spinel Na$_2$WO$_4$
functional: PBE+D3
high-frequency dielectric constant ε$_∞$: 2.84